orthorhombic strontium peroxide (SrO2) (space group Cmcm) by LDA => E − E(C2/c) 66.68 meV/atom
trigonal selenium (Se) (space group P3121) by PET-OMAD-S+D3(BJ) (machine-learned potential) (remark: doubtful: it relaxed to a cell whose proportions differ from the given one's by over 8%) => E − E(C2/c) -115.7 meV/atom
M'-lutetium tantalate (space group P2/c) by optB88-vdW => E − E(C2/c) -2.63 meV/atom
orthorhombic Mg2 N3 Ta1 (space group Cmc21) by PBEsol => E − E(C2/c) 62.42 meV/atom